DFT results

We ran LAK on r²SCAN geometries on an O atom (bonded to 2 In and 2 Zn; 2.73 Å from the defect) at interstitial H (charge -1; as H on metal; nearest metals Zn at 1.7 Å, Zn at 1.7 Å, Ga at 2.2 Å, In at 2.8 Å and In at 3.0 Å) in amorphous-phase InGaZnO₄ (remark: such values missed their lab check; a learned potential made the glass; usually not the lowest form at this charge; the sign means little, as η is near 1) and found that its quadrupole coupling C_Q of ¹⁷O is 2.50 MHz.